Simulation summary

## bare amorphous InGaZnO₄ substrate, surface Zn atom (bonded to 3 O, and to O of the adsorbate; 1.5 Å below the adsorbate-free surface's top heavy atom) beside reacted H2O2 (split into HO2 (on Zn) and H (on O)), coverage 0.86 × 10¹⁴ cm⁻²
PBEsol ΔSCF on r²SCAN+rVV10 geometries results
remark: its lab check passed, but had no case like this; one small patch, and a learned potential made the glass; other products may be lower
Zn 2p3/2 binding energy shift relative to the substrate peak: 0.14 eV

## ZnO(0001) (wurtzite, hydroxylated, 5.6 bridging OH/nm²), surface Zn atom (bonded to 4 O; 1.3 Å below the adsorbate-free surface's top heavy atom; one of 2 alike) beside intact adsorbed EtOH, coverage 0.92 × 10¹⁴ cm⁻²
PBEsol ΔSCF on r²SCAN+rVV10 geometries results
remark: the slab has an unscreened polarization field; the slab's own field lowers the top's lines by roughly 0.2 eV against the substrate's; at best metastable, as a reacted form is lower; a bond of the surface opens
Zn 2p3/2 binding energy shift relative to the substrate peak: 0.42 eV